## monoclinic Y3SiTe2 [C2/c]
r2SCAN+rVV10 results
states at the Fermi level: 0.31 per eV per atom

## cubic Nb6PtAl [Pm-3]
r²SCAN results
states at the Fermi level: 1.33 per eV per atom

## Ca2Ag5Zn4 [Fmmm]
r²SCAN results
states at the Fermi level: 0.40 per eV per atom

## orthorhombic YSc3In4 [Pmma]
r²SCAN results
states at the Fermi level: 0.41 per eV per atom

## monoclinic Ba2PdCu [P21/m]
r²SCAN results
states at the Fermi level: 0.66 per eV per atom

## Pd9Pt2Ag [P4/mmm]
r²SCAN results
states at the Fermi level: 1.37 per eV per atom

## hexagonal GdYPt4Sn2 [P-6m2]
r²SCAN results
states at the Fermi level: 0.43 per eV per atom

## tetragonal Ca2Pt3AlGe4 [P-4m2]
r²SCAN results
states at the Fermi level: 0.39 per eV per atom